First-principles data

crystal  case  method  remark  electron affinity χ of the positively poled surface, referenced to the bulk conduction band minimum [eV]  electron affinity χ of the negatively poled surface, referenced to the bulk conduction band minimum [eV]
free-standing (111) slab of polar orthorhombic (Pca21) Hf0.5Zr0.5O2 with 4 cation layers  polar axis c, Hf and Zr in alternate planes, bare  r2SCAN+rVV10  not checked against measurements; the k-mesh can miss a band edge  2.00  3.50